Calculated properties

- In2GaAlSe6 (space group #15), (001) surface, thickness t = 7.9 Å: HSE06 ⟨dNN⟩ 2.437 Å, separation of the film's two opposite outermost atomic planes 7.901 Å, shortest interatomic distance 2.246 Å
- Y2RuNi (space group #123), (110) surface, thickness t = 11.9 Å: GGA-PBEsol ⟨dNN⟩ 2.802 Å, separation of the film's two opposite outermost atomic planes 9.600 Å, shortest interatomic distance 2.709 Å